At the r²SCAN level, the titanium aluminum silicide Ti4AlSi7 in I-4m2, No. 119 shows a shear modulus of 116 GPa, a Young's modulus of 270 GPa, a Poisson ratio of 0.17, a density of 4.00 g/cm³, a hydrostatic bulk modulus of 133 GPa and a universal anisotropy index of 0.30. According to r²SCAN, intermetallic La2Zn4Al3Sn in P-4m2, No. 115 has a shear modulus of 39.1 GPa, a Young's modulus of 99.7 GPa, a Poisson ratio of 0.27, a density of 5.93 g/cm³, a hydrostatic bulk modulus of 73.6 GPa and a universal anisotropy index of 0.18. At the r²SCAN level, intermetallic Ca2NiGa3 in Cm, No. 8 shows a shear modulus of 32.8 GPa, a Young's modulus of 83.2 GPa, a Poisson ratio of 0.27, a density of 4.86 g/cm³, a hydrostatic bulk modulus of 57.7 GPa and a universal anisotropy index of 1.1. At the r²SCAN level, Dy5Ni2Sb in I4/mcm shows a shear modulus of 24.7 GPa, a Young's modulus of 66.1 GPa, a Poisson ratio of 0.34, a density of 9.12 g/cm³, a hydrostatic bulk modulus of 68.5 GPa and a universal anisotropy index of 0.64. At the r²SCAN level, La3Pt2Ag2Ge4 in Immm shows a shear modulus of 37.1 GPa, a Young's modulus of 98.7 GPa, a Poisson ratio of 0.33, a density of 8.96 g/cm³, a hydrostatic bulk modulus of 95.0 GPa and a universal anisotropy index of 0.14. At the r²SCAN level, AgAu2F8 in P21/c shows a shear modulus of 11.4 GPa, a Young's modulus of 29.5 GPa, a Poisson ratio of 0.29, a density of 6.84 g/cm³, a hydrostatic bulk modulus of 22.3 GPa and a universal anisotropy index of 1.0. At the r2SCAN+rVV10 level, the rubidium mercury sulfide Rb6HgS4 in P6_3mc, No. 186 shows a shear modulus of 9.9 GPa, a Young's modulus of 25.9 GPa, a Poisson ratio of 0.31, a density of 3.83 g/cm³, a hydrostatic bulk modulus of 22.2 GPa and a universal anisotropy index of 0.29. As measured, it has a density of 3.8 g/cm³ (hexagonal). At the r²SCAN level, FeGeSi30 in P1, No. 1 shows a shear modulus of 63.5 GPa, a Young's modulus of 156 GPa, a Poisson ratio of 0.23, a density of 2.51 g/cm³, a hydrostatic bulk modulus of 95.9 GPa and a universal anisotropy index of 0.25.